Computed values

CaP (space group P-62m), Te substituting for P (Te_{P}) (site 1 of 2), 1 in every 18 substituted | SevenNet-l3i5+D3(BJ) (machine-learned potential) | substitution energy E_sub -0.06 eV
D022 TaPd3, Ir substituting for Ta (Ir_{Ta}), 1 in every 9 substituted | HSE | substitution energy E_sub 2.65 eV
ScGa2AlN4 (space group Pm), Pb substituting for Sc, 1 in 4 | DFT-LDA (remark: doubtful: it includes the strain energy of another functional's geometry) | substitution energy E_sub 6.11 eV
MgPtPdAu (space group Pmmm), Cd substituting for Mg, 1 in 8 | SOGGA11 (remark: doubtful: it includes the strain energy of another functional's geometry) | substitution energy E_sub 1.43 eV
Pd3NiSe6 (space group R3), Br substituting for Se (Br_{Se}) (site 1 of 2), 1 in every 24 substituted | mBEEF (remark: doubtful: it includes the strain energy of another functional's geometry) | substitution energy E_sub 0.19 eV
LaLuCu2O2Se2 (space group P4mm), As substituting for Se (As_{Se}) (site 2 of 2), 1 in every 8 substituted | r²SCAN+D3(BJ) | substitution energy E_sub 1.25 eV
Ba4AgZn (space group P4/mmm), Al substituting for Zn, 1 in 4 | HSE | substitution energy E_sub 0.01 eV
Pd3Sn2S2 (space group I213), Te substituting for S (Te_{S}), 1 in every 8 substituted | GGA-PBEsol | substitution energy E_sub 0.50 eV
Ca2AgSi3 (space group Fmmm), Pt substituting for Ag (Pt_{Ag}), 1 in every 4 substituted | LAK (remark: doubtful: it includes the strain energy of another functional's geometry) | substitution energy E_sub -2.43 eV
CoNi2Cu3Al6 (space group Cmmm), Pt substituting for Ni, 1 in 4 | MACE-MPA-0 (machine-learned potential) | substitution energy E_sub -0.55 eV
Ti2Ni2Zn3 (space group R-3m), Mn substituting for Ni (Mn_{Ni}), 1 in every 8 substituted | r²SCAN | substitution energy E_sub 1.57 eV
LiMnPO5 (space group P-1), N substituting for P (N_{P}), 1 in every 4 substituted | optPBE-vdW (remark: doubtful: it includes the strain energy of another functional's geometry) | substitution energy E_sub 9.54 eV
Mn2Pt9Sn (space group P4/mmm), Ti substituting for Mn, 1 in 4 | GGA-PBEsol | substitution energy E_sub -2.49 eV
Sc5SbTe4 (space group I4/m), S substituting for Te (S_{Te}), 1 in every 12 substituted | PET-OMat-S (machine-learned potential) | substitution energy E_sub -1.66 eV
Sc3Pt7Si4 (space group P-1), Zr substituting for Sc (Zr_{Sc}) (16-fold site), 1 in every 6 substituted | HSE | substitution energy E_sub 0.53 eV
CaRh6As4 (space group P-6m2), Bi substituting for As (Bi_{As}) (9-fold site), 1 in every 12 substituted | MACE-MPA-0 (machine-learned potential) | substitution energy E_sub 1.67 eV
V15Rh (space group Pm-3m), W substituting for vanadium (W_{V}) (site 4 of 4), 1 in every 30 substituted | PET-MAD-S 1.6 (machine-learned potential) | substitution energy E_sub -0.03 eV
MgZn3Si2O8 (space group Imm2), Li substituting for Mg (Li_{Mg}), 1 in every 4 substituted | MACE-MPA-0 (machine-learned potential) | substitution energy E_sub 1.24 eV
Ti2FePt (space group P4/mmm), Sc substituting for Ti (Sc_{Ti}), 1 in every 16 substituted | r²SCAN+SOC | substitution energy E_sub 0.07 eV
Ta5Si3 (space group Fmmm), In substituting for Ta (In_{Ta}) (11-fold site), 1 in every 20 substituted | TM (remark: doubtful: it includes the strain energy of another functional's geometry) | substitution energy E_sub 2.83 eV
CdHg3S4 (space group Pmn21), Bi substituting for Cd (Bi_{Cd}), 1 in every 4 substituted | r²SCAN+rVV10 (remark: doubtful: it includes the strain energy of another functional's geometry) | substitution energy E_sub 2.04 eV
MgHfZn2 (space group Fm-3m), In substituting for Zn (In_{Zn}), 1 in every 16 substituted | r²SCAN+SOC | substitution energy E_sub 0.53 eV
MgPb3Sn2Te6 (space group P-1), S substituting for Te (next to 3 Pb and 3 Sn), 1 in 18 | HSE | substitution energy E_sub -0.03 eV
In3AlAs2Sb2 (space group Cm), Si substituting for Sb (Si_{Sb}) (site 1 of 4), 1 in every 8 substituted | rev-vdW-DF2 (remark: doubtful: it includes the strain energy of another functional's geometry) | substitution energy E_sub 0.92 eV